ordered Mg0.8Zn0.2O (I4/m, no. 87), +1% (001) biaxial strain / DFT (PBEsol) / electron effective mass: 0.32 m_e
rock-salt GaP (Fm-3m) / DFT (PBEsol) / density of states N(E) averaged over approximately E_F ± 0.2 eV: 0.530 states/eV per atom / average band velocity magnitude at E_F: 8.337 10⁵ m/s
half-Heusler LiZnP / DFT (PBEsol) / lowest zone-center optical phonon frequency (negative if imaginary): 235.6 1/cm / one-third of the trace of the high-frequency dielectric tensor: 9.991 / zero-frequency electronic refractive index (directional average): 3.161 / birefringence (n_e − n_o): 0.000
ordered W0.5Mo0.5S2, 2D slab, ε_yy = +6%, other strain components zero, y in-plane and ⊥ shortest lattice vector / GFN1-xTB (tight binding) / theoretical minimum direct band gap: 1.355 eV
GeBiSb3Te7 (P3m1, no. 156), -2.4% (0001) biaxial strain / rev-vdW-DF2 / perpendicular strain ε_⊥ along the (0001) normal: 2.729 %
NaLiNbO2 (P3m1, no. 156), under an applied pressure of 10 GPa / WC / density of states N(E) averaged over approximately E_F ± 0.2 eV: 0.325 states/eV per atom
AgLiCl2 (R-3m), +1% uniaxial strain along [0001], other dimensions held / PBE+D3 / theoretical electronic band gap: 2.63 eV
ZrBr4 (P2/c) / rev-vdW-DF2 / average volume per atom: 32.3 Å³/atom